Calculated properties

WSSe (P-3m1), two-dimensional structure, 1L nanosheet by HSE06@PBE (remark: doubtful) => IP 5.27 eV
GeSiN2O(100) slab (P21), thickness t = 19.2 Å by HSEsol => IP 7.74 eV
SnSSe (P21/m), two-dimensional structure, 1L nanosheet by HSE03 => IP 6.56 eV
GaAlAsBi(11-20) slab (R3m), thickness t = 12.6 Å by r2SCAN => IP 4.60 eV
ScSbSeTe2, neutral antisite Te on the Se sublattice in a sheet, supercell of 35 atoms by PBEsol (remark: doubtful) => IP 4.93 eV
In3NPAs(11-20) slab (P3m1), thickness t = 7.9 Å by PBEsol => IP 5.13 eV
ordered Bi2Te1.5S1.5, two-dimensional structure by r2SCAN => IP 5.77 eV
ordered WS1.5Se0.5 (Cm), two-dimensional structure, 2L by PBE+D3(BJ) (remark: doubtful) => IP 4.76 eV